Simulation summary

Within r2SCAN-D4/SMD//B3LYP-D4, the reaction Ge(SiH$_3$)(OH)$_2$-SiH$_3$ + HF + CH3COOH (aq, Ge-Si cleavage, SiGe cluster model) (1 M pre-complexed etchant, +3 explicit H2O, associative route) (remark: this method missed its lab check) is found to have a Gibbs energy of the reactant complex relative to the separated reactants (25 °C) of 14.7 kJ/mol, a Gibbs energy of the first transition state relative to the separated reactants (Ge-F forms and 2 H transfers, 25 °C) of 67.8 kJ/mol, a Gibbs energy of the intermediate relative to the separated reactants (adduct, 25 °C) of 35.8 kJ/mol, a Gibbs energy of the second transition state relative to the separated reactants (Ge-Si breaks and H transfer, 25 °C) of 131.9 kJ/mol and a Gibbs energy of the product complex relative to the separated reactants (25 °C) of -15.1 kJ/mol.
A Ge atom occupying an Al lattice site ($\mathrm{Ge_{Al}}$) in GaAl$_7$N$_8$ in Cm (ordered alloy, Wyckoff position 4b coordinated by 4 N atoms at 1.89 Å on average, in the growth limit that minimizes the defect formation energy, with Ge and Al chemical potentials of 0 and -2.23 eV referenced to the pure elements) was studied in r2SCAN with HSE06 band edges (remark: not checked against measurements), where its formation energy with Fermi level at valence band top (charge +1) equals -1.94 eV, its formation energy with Fermi level at valence band top (charge -1) equals 7.51 eV, its formation energy with Fermi level at valence band top (charge -2) equals 13.40 eV and its formation energy with Fermi level in mid gap equals 0.67 eV.